Calculated properties

According to PBEsol on r2SCAN geometries, B on W's site in amorphous Ta40W35Si25 (mean over sites) (remark: not checked against measurements; a learned potential made the glass; some hops don't start from their lowest state; only 2 sites gave a value; sites were chosen for an easy hop of the host's atom) has a hopping barrier to a neighbouring vacant W site of 0.99 eV.
According to PBEsol on r2SCAN geometries, amorphous W39Si23N38 with one W atom replaced by Sn (mean over sites) (remark: not checked against measurements; a learned potential made the glass; some hops end in hardly any well; sites were chosen for an easy hop of the host's atom) has a hopping barrier to a neighbouring vacant W site of 1.32 eV.